First-principles data

Si(100)-(2×1), with one H on each dimer atom, carrying the product of RuO4 → RuO3* + O* (with further changes of bonds, opening one of the surface's Si-Si bonds, with one of its O inserted into a bond of the surface), reaction RuO(μ-O)2* + H2 → RuH(OH)(μ-O)2*, A = 1.18 nm², P = 10 Pa by transition-state theory on rev-vdW-DF2//r2SCAN+rVV10 (remark: not checked against measurements; its electronic state is in doubt; other bonds change too; the precursor's own reaction is doubtful; the product can fall back, so it assumes a further step that takes 1 s; the reference surface relaxed to a lower form; the surface rearranged as it relaxed) -> log10 of net reaction events per site per second at 150 °C, disregarding competing reactions -1.6, log10 of net reaction events per site per second at 250 °C, disregarding competing reactions -2.1, log10 of net reaction events per site per second at 350 °C, disregarding competing reactions -3.4, log10 of net reaction events per site per second at 450 °C, disregarding competing reactions -4.3
a-SiO₂ surface covered with fluorine at 4.1 atoms/nm², reaction F* + Hf(MeCp)2Me(OMe) → OMe* + Hf(MeCp)2MeF (Hf(MeCp)2Me(OMe) = methoxo(methyl)bis(methylcyclopentadienyl)hafnium), A = 1.45 nm², P = 10 Pa by transition-state theory on ωB97M-V//r2SCAN+rVV10 (remark: r2SCAN+rVV10 missed its lab check on sticking probabilities; a higher saddle may lie on the way; an unconfirmed saddle; from a constrained structure, not a true saddle; one patch of a glass that a learned potential made; the adsorbed molecule has a nearly broken bond; the slab has a lower form) -> log10 of net reaction events per site per second at 150 °C, disregarding competing reactions -1.5, log10 of net reaction events per site per second at 250 °C, disregarding competing reactions -2.1, log10 of net reaction events per site per second at 350 °C, disregarding competing reactions -2.5, log10 of net reaction events per site per second at 450 °C, disregarding competing reactions -2.8